According to r²SCAN molecular dynamics, the recoil ejection of SiCl from the surface of Si0.5Ge0.5(100)-(2×1), with one H on each dimer atom, then modified (H replaced by Cl: 4.9 per nm²) (kick along the outward normal to the group SiCl as a whole, which has 3 Si-Ge bonds to the surface and whose Si lies 2.03 Å below the highest atom, 1.22 nm² cell at 0 K, one trajectory after a recoil of 7.965 eV) has a normal component of the SiCl kinetic energy after 12.22 fs of 6.84 eV, a normal component of the SiCl kinetic energy after 23.82 fs of 4.94 eV, a normal component of the SiCl kinetic energy after 36.7 fs of 3.37 eV, a normal component of the SiCl kinetic energy after 54.3 fs of 2.44 eV, a normal component of the SiCl kinetic energy after 74.1 fs of 1.90 eV and a normal component of the SiCl kinetic energy after 96.1 fs of 1.47 eV.